First-principles data

With ωB97M-V//ωB97X-D3(BJ), we obtain for the gas-phase dissociation SiH2(NsBu2)⁻ → SiH(NsBu2) + H⁻ (remark: not checked against measurements) a dissociation energy D_0 of 2.52 eV.
Calculations on an In atom (with a share of the trapped electrons; neighbours O at 2.15, 2.19, 2.23, 2.36 and 2.64 Å; nearest metal In at 3.07 Å; 3.87 Å from the defect) at interstitial H (charge -1; as a hydroxyl; nearest metals Ga at 2.5 Å, Ga at 2.6 Å, In at 2.8 Å, Ga at 3.1 Å and Ga at 3.1 Å) in amorphous In-Ga-Zn oxide (In:Ga:Zn = 2:1:1) with HSE06 on r2SCAN geometries (remark: such values missed their lab check, which had only other elements; a learned potential made the glass; it may ionize in a larger cell; metals trap two of the electrons, and in HSE06 such forms are almost never as stable as charge +1; includes a lasting rearrangement of the glass; the sign means little, as η is near 1) yield a ¹¹⁵In nuclear quadrupole coupling constant (C_Q) of 220 MHz and an EFG asymmetry parameter η of 0.95.
Calculations on an O atom (bonded to C, and to 2 Mo of the surface) of intact adsorbed tricarbonyl(2,3-dimethylbutadiene)ruthenium on O(2×1)/Mo(110) with threefold-hollow adsorption at θ_O = 0.5 (coverage 0.89 per nm²) with r2SCAN+rVV10 (remark: at best metastable, as a reacted form is lower) yield a r(O-C) of 1.33 Å, a min. O-Mo bond length (to surface) of 2.13 Å, a maximum O–Mo bond distance to the substrate of 2.28 Å and a height relative to the topmost heavy atom of the surface before adsorption of 0.6 Å.
With r2SCAN on r2SCAN+rVV10 geometries, we obtain for a surface Ru atom (bonded to 6 Al and 4 Ru, and to O of the adsorbate; level with the adsorbate-free surface's top heavy atom) beside intact adsorbed Ti(OMe)4 on bare RuAl(110) (coverage 1.00 per nm²) a Q$_{Bader}$ of Ru (ground state) of -1.50 e and a Ru Bader charge (core-hole state, incl. hole charge) of -1.39 e.
Calculations on the polar Pca2₁ phase of ZrO$_2$ with 3.12 cat.% Ca and compensating vacancies on 1.56% of O sites (clamped to the polar phase's (001) plane at 0% biaxial strain, in its own lowest orientation, one quasi-random Zr31CaO63 cell) with HSE06 on r2SCAN+rVV10 geometries (remark: not checked against measurements) yield a highest occupied level relative to that of the polar Pca2_1 film, aligned at the anions of 0.00 eV and a conduction-band-minimum shift from the polar Pca21 film's value, anion-aligned of 0.00 eV.
Calculations on an O atom (neighbours Ga at 1.87 Å (which has 4 O), Ga at 2.09 Å (5 O), Zn at 2.15 Å (4 O), Zn at 2.29 Å (5 O), In at 2.32 Å (6 O)) in amorphous InGaZnO$_4$ generated with a cooling rate of 270 K/ps (defect-free, quenched sample 4, rearranged to a lower form, 1 eV broadening, energy scale calibrated to ZnO's measured peak) with r2SCAN with a full core hole (remark: not checked against measurements; a learned potential made the glass) yield an oxygen K-edge photoabsorption cross section at peak 1 of 2 of 1.42 Mb and an O K-edge absorption cross section at the 2nd of 2 peaks of 0.91 Mb.
With HSE06, we obtain for wurtzite Zn0.67Mg0.33O with Sn on 2.08% of the cation sites and compensating vacancies on 2.08% of the cation sites (stress-free, one quasi-random Zn30Mg16SnO48 cell, single domain) (remark: not checked against measurements; linear only in small strains) a piezoelectric stress coefficient e$_{31}$ of -0.50 C/m2, a piezoelectric stress coefficient e$_{15}$ of -0.38 C/m2 and an e$_{31}$,f of -1.54 C/m2.
With scalar-relativistic r2SCAN, we obtain for a two-atom system of uncharged In and Pb in free space (lowest electronic state found, positive if the Pb end is positive) a μ at 0.4 Å separation of 0.50 D, a μ at 0.45 Å separation of 0.49 D, a μ at 0.5 Å separation of 3.01 D, a μ at 0.6 Å separation of 1.30 D, a μ at 0.7 Å separation of 0.14 D and a μ at 0.8 Å separation of -0.27 D.
Calculations on the reaction Ru(dmbd)(CO)3 → C9H9O3Ru* + H* (by C-H scission; Ru(dmbd)(CO)3 = tricarbonyl(2,3-dimethylbutadiene)ruthenium) at a full inhibitor layer of butylphosphonic acid (bound by BuPO3H2 → PC4H10O3* + ½ H2; 5.7 per nm²) on bare Ru(0001) (1.57 nm² cell, gas at 10 Pa) with transition-state theory on r2SCAN+rVV10 (remark: not checked against measurements; a structure isn't fully relaxed; a surface atom is drawn up, over an unknown barrier; from a constrained structure, not a true saddle; the reference layer relaxed to a lower form; with estimated vibrations) yield a log10(ν / s⁻¹) of the reaction out of the adsorbed state at 250 °C of 11.7 and a log10 of the first-order rate constant for reaction of the adsorbed species, in s⁻¹, at 250 °C of -68.6.
Calculations on the reaction BH2* + H* → BH* + H2(g) (elimination from an adsorbed fragment; the group's H leaves with the other site's H) at the two atoms of one dimer (Si-BH2 and Si-H) on otherwise H-covered Si(001)-2×1 (2.36 nm² cell) with transition-state theory on HSE06-D3(BJ)//r2SCAN+rVV10 (remark: not checked against measurements) yield a log10 of the rate constant in s⁻¹ at 400 °C of -7.0, a log10 of the rate constant in s⁻¹ at 600 °C of -2.4, a log10 of the rate constant in s⁻¹ at 800 °C of 0.6 and a log10 of the rate constant in s⁻¹ at 1000 °C of 2.6.
Calculations on an In atom (with a share of the trapped electrons; neighbours O at 2.11, 2.16, 2.25, 2.34 and 2.62 Å; nearest metal In at 2.98 Å; 2.4 Å from the defect) at an O vacancy (charge 0; the missing O was bonded to 4 In; nearest metals In at 2.0 Å, In at 2.1 Å, In at 2.3 Å, In at 2.4 Å and In at 3.5 Å) in amorphous In-Zn oxide (In:Zn = 5:1) with LAK ΔSCF on r2SCAN geometries (remark: not checked against measurements; a learned potential made the glass; it may ionize in a larger cell) yield an E$_B$(In 3d) − ⟨E$_B$(In 3d, defect-free film)⟩ of -0.54 eV.
With PBE0-D3(BJ)//ωB97X-D3(BJ), we obtain for the post-reactive complex for NbCl$_5$ + Al(C$_2$H$_5$)$_3$ → Nb(C$_2$H$_5$)Cl$_4$ + Al(C$_2$H$_5$)$_2$Cl (ligand exchange, gas phase) (singlet) (remark: not checked against measurements) a ΔH_298 with respect to the isolated reactants of -137.6 kJ mol⁻¹.
With r2SCAN, we obtain for oxygen-deficient antipolar Pbca Hf$_{0.5}$Zr$_{0.5}$O$_2$ with cation fractions of 12.5% Y and 6.25% Ge compensated by vacancies at 3.12% of the oxygen positions (stress-free, one quasi-random Hf13Zr13Y4Ge2O62 cell) (remark: not checked against measurements) a shortest lattice parameter of the pseudocubic cell of 5.058 Å, a second-longest pseudocubic lattice parameter of 5.123 Å and a largest pseudocubic lattice parameter of 5.249 Å.
Calculations on InP:Mg (F-43m, [Mg] = 1.2×10²¹ cm⁻³, 6.25% of the In sublattice) (periodic array of neutral dopants, at the undoped r2SCAN+rVV10 lattice, no spin-orbit coupling) with r2SCAN (remark: the same calculation in HSE06 missed its lab check) yield an optical band gap widening of 0.614 eV, an optical effective mass of the valence-band holes of 0.576 m₀ and a Drude plasma frequency of 1.71 eV.
Calculations on the O-loss channel forming IrOCl$_2$⁻ in DEA to gaseous IrO$_2$Cl$_2$ with r2SCAN-D4//ωB97X-D3(BJ) (remark: not checked against measurements) yield a reaction threshold energy from thermochemistry at 0 K of 1.00 eV.
With r2SCAN+rVV10, we obtain for wz-AlN with a cation-site Er concentration of 25% (stress-free, one quasi-random Al36Er12N48 cell, single domain) (remark: not checked against measurements) a piezoelectric stress coefficient e$_{33}$ of 1.93 C/m2, a piezoelectric stress coefficient e$_{31}$ of -0.74 C/m2, a piezoelectric stress coefficient e$_{15}$ of -0.37 C/m2 and an e$_{31}$,f of -1.63 C/m2.
With transition-state theory on optB88-vdW//r2SCAN+rVV10, we obtain for the reaction [C6H5S]* + Ru(tmm)(CO)3 → [C6H5S]Ru(tmm)(CO)2* + CO (Ru(tmm)(CO)3 = tricarbonyl(trimethylenemethane)ruthenium) at a full inhibitor layer of benzenethiol (bound by PhSH → C6H5S* + ½ H2; 5.4 per nm²), less one molecule per cell, on bare Cu(111) (1.48 nm² cell, gas at 10 Pa) (remark: not checked against measurements; a lower path may exist; from a constrained structure, not a true saddle; the final products' energy is unknown; with estimated vibrations) a log10(net TOF / s⁻¹) at 150 °C, without competing reactions of -51.1, a log10(net TOF / s⁻¹) at 250 °C, without competing reactions of -41.4 and a log10(net TOF / s⁻¹) at 350 °C, without competing reactions of -34.9.
Calculations on zinc blende AlN doped with 16.7% In on the cation sites (stress-free, one quasi-random Al40In8N48 cell) with r2SCAN+rVV10 yield an effective coordination of Al atoms of 4.0, a mean bond length of aluminum atoms of 1.900 Å, an effective coordination of In atoms of 4.0, a mean bond length of indium atoms of 2.118 Å, an effective coordination of N atoms of 3.8 and a mean bond length of nitrogen atoms of 1.918 Å.
With HSE06 ΔSCF on r2SCAN+rVV10 geometries, we obtain for a surface Si atom (bonded to 3 N, and to C of the adsorbate; 0.3 Å below the adsorbate-free surface's top heavy atom) beside intact adsorbed acetylacetone (enol) on bare (0001) face of beta-Si$_3$N$_4$ (coverage 0.67 per nm²) (remark: its lab check passed, but had no case like this; the surface is metastable, as it has a lower form; at best metastable, as a reacted form is lower) a Si 2p3/2 binding energy (referenced to the vacuum level of the adsorbate-free surface, calibrated to one measured line) of 106.79 eV and a Si 2p3/2 binding energy shift relative to the substrate peak of -0.02 eV.
With scalar-relativistic r2SCAN, we obtain for an isolated pair of neutral Li and Zn atoms (lowest electronic state found) an energy of the next electron configuration found above the lowest at 2.2 Å separation of 0.44 eV, an energy of the next electron configuration found above the lowest at 2.4 Å separation of 0.65 eV and an energy of the next electron configuration found above the lowest at 2.6 Å separation of 0.84 eV.
Calculations on removal of one neutral bromine atom from SiFCl$_2$Br⁺ in vacuum to leave SiFCl$_2$⁺ with ωB97M-V//ωB97X-D3(BJ) (remark: not checked against measurements) yield a dissociation energy D_0 of 1.07 eV.
Calculations on one Xe atom in amorphous SiC:H with a hydrogen content of 42 at.% (simulation cell Si$_{40}$C$_{44}$H$_{60}$) (at one cell's lowest site, centred 1.5 Å from the nearest atom of the undisturbed glass, closest contact Xe to H 2.42 Å) with r2SCAN+rVV10 (remark: not checked against measurements; the glass is a bond-switching model) yield an energy of solution from the gas phase (negative if energetically favourable) of 1.14 eV and a ZPE correction to E$_{sol}$ of 0.02 eV.
Calculations on substitutional Sc on the Si site at the (3,1) single Shockley stacking fault on the (0001) plane in SiC [P6$_3$mc, hexagonal] (4H polytype, Zhdanov numbers counted towards the Si face, charge -1) with r2SCAN (VASP) (remark: not checked against measurements; uncertain by about 0.005 eV from the potential step across the fault) yield an energy change on moving the guest from a bulk cubic site on its lower-energy side of the polar fault to the site nearest the fault plane (negative if bound) of 0.223 eV and an energy change on moving the guest from a bulk cubic site on its lower-energy side of the polar fault to the lowest-energy site near the fault (negative if bound) of -0.045 eV.
With LDA on r2SCAN+rVV10 geometries, we obtain for a Pca2_1 HfO$_2$ (011) slab in vacuum (8 cation layers) (polar axis c, with 2 × (O replaced by 2 F) on each face per 37 Å² cell) (remark: not checked against measurements) an energy of the parent bulk crystal relative to the bulk monoclinic (P21/c) phase of 48.6 meV per cation and an E$_{vac}$(P+ face) − E$_{vac}$(P− face) of -1.73 eV.
Calculations on an N atom (bonded to 2 C, and to Al of the surface) of intact adsorbed pyridine on F-terminated amorphous Al$_2$O$_3$ (7.2 F nm⁻²) (coverage 0.90 per nm²) with PBEsol ΔSCF on r2SCAN+rVV10 geometries (remark: its lab check passed, but had no case like this; one small patch, and a learned potential made the glass; the surface is metastable, as it has a lower form) yield a N 1s binding energy (referenced to the vacuum level of the adsorbate-free surface, calibrated to one measured line) of 406.79 eV.
With DD-r2SCAN, we obtain for a $\mathrm{Mn_{La}}$ center in hexagonal La$_2$O$_3$ [P$\bar{3}$m1, trigonal] (net spin 1 μB at charge +3 and 2 μB at charge +2) (remark: the spin is unsure; may be a broken-symmetry spin state; the host also self-traps holes; such values missed their lab check) a vertical photoionization energy for hole emission from charge state +3 of 2.22 eV.
Calculations on the gas-phase dissociation ZnMe(CH2SiMe3) → Zn(CH2SiMe3) + CH3 with B2GP-PLYP-D3(BJ)//ωB97X-D3(BJ) (remark: not checked against measurements) yield a 0 K bond dissociation energy of 3.06 eV.
Calculations on the gas-phase reaction Al(C2H5)3 → AlH(C2H5)2 + C2H4 with RPBE//PBE0-D3(BJ) (remark: the same calculation in ωB97M-V missed its lab check) yield a heat of reaction, ΔH, at 298 K of 96.6 kJ mol⁻¹.
Calculations on host Si-O bond close to the interface of an amorphous ZrO$_2$ film on amorphous SiO$_2$ (1.4 Å into the amorphous SiO2 from interface 1, total charge 0, reaction: Si-O + H2 → Si-H + H-O) with HSE06 + transition-state theory with a kT/h prefactor (remark: one path at one site in one model; not checked against measurements) yield a log10(k$_f$/s⁻¹) with zero-point energy correction at 125 °C of -38.8 and a log10(k$_f$/s⁻¹) with zero-point energy correction at 400 °C of -17.4.
With r2SCAN + Boltzmann transport, we obtain for hcp Ru(11-20) under a thin melt-quenched Ta layer (layer of 26 atoms per nm², mean of 2 samples, 80 Å² surface cell) (remark: this method missed its lab check; a learned potential made the layer; so thin a layer can crystallize, which makes the result depend on the cell) a diffusivity of surface scattering, 1 - p (0 if perfectly specular) of 0.521, a ⟨Δρ·d⟩ per surface, average over current directions, thick film of 4.01 μΩ cm nm, a surface-scattering contribution to the resistivity–thickness product per surface, thick-film limit, current along [0001] of 2.57 μΩ cm nm and a surface-scattering contribution to the resistivity–thickness product per surface, thick-film limit, current along [1$\bar{1}$00] of 5.45 μΩ cm nm.
Calculations on wurtzite AlN doped with Zn on 6.25% of cation sites and charge-compensated by vacancies on 2.08% of the N sites (stress-free, one quasi-random Al45Zn3N47 cell, uniform polarization reversal through the layered hexagonal structure) with LDA yield a P$_{sp}$ (half the switching charge along c) of 129.8 μC/cm2.
Calculations on interstitial N at the metastable form of the coincidence interface of Al-terminated θ-CuAl2(001) with N-terminated WC-type TaN(0001) (one solute atom per 1.08 nm², matched at 3:15 surface cells, rotated by 15°, TaN strained by 0.1% and -3.7%) with r2SCAN (remark: not checked against measurements; an idealized interface, with no sites tried inside the TaN; the clean interface may be only metastable; a lower structure may exist) yield a segregation energy at the most stable site, relative to an interstitial site in bulk CuAl$_2$ (negative = favourable) of -0.23 eV.